First-principles data

| Compound | Symmetry | Functional | Result |
|---|---|---|---|
| Zr$_{2}$Be$_{2}$Pb(210) | P4/mbm, tetragonal | r²SCAN | work function 4.41 eV |
| Au$_{2}$AsP$_{2}$ | C2/m, monoclinic | r²SCAN | bulk modulus 89 GPa |
| Th5GeS4 | Immm | r²SCAN | calculated band gap 0.00 eV |
| Fe3NiN | Pm-3m | r²SCAN | formation energy -0.05 eV/atom |